The reaction Hf(NMe2)4 → Hf(NMe2)3* + NMe2* (Hf(NMe2)4 = tetrakis(dimethylamido)hafnium) at a full inhibitor layer of 1,3-dimethylimidazol-2-ylidene (bound by IMe → C5H7N2* + ½ H2; 3.4 per nm²), less one molecule per cell, on Cu(111) (clean surface) (simulation cell cross-section 1.48 nm²) was studied in r2SCAN+rVV10 (remark: the inhibitors move aside, over an unknown barrier), where its Bader net atomic charge of the reacting Cu at the saddle point equals 0.18 e, its Bader net atomic charge of the reacting Hf at the saddle point equals 2.35 e and its Bader net atomic charge of the reacting N at the saddle point equals -1.10 e.